First-principles data

Calculations on the short-circuited Ir(111)/Pca2_1-ZrO2(001)/Ir(111) heterostructure (8 cation planes thick, fcc Ir strained to fit the film, abrupt single-domain model, polarization counted from cubic fluorite) with LDA on r2SCAN+rVV10 geometries (remark: the same calculation in r2SCAN+rVV10 missed its lab check; the electrode is strained by up to 6.2%; includes any change in the interface's bonding) yield a switching-induced shift of the electron injection barrier (P away from minus toward the electrode) of 0.01 eV.
With RPBE on r2SCAN+rVV10 geometries, we obtain for a shorted capacitor of polar (Pca21) Hf0.5Zr0.5O2 (001) between W(110) electrodes (8 cation planes thick, ordered alloy, bcc W strained to fit the film, single domain, polarization counted from cubic fluorite, with Ga in place of all the outermost cations and 1/2 O removed for each outermost cation at its top interface, at the bottom electrode) (remark: the same calculation in r2SCAN+rVV10 missed its lab check; an interface reacted; includes any change in the interface's bonding) a switching-induced shift of the electron injection barrier (P away from minus toward the electrode) of -0.45 eV.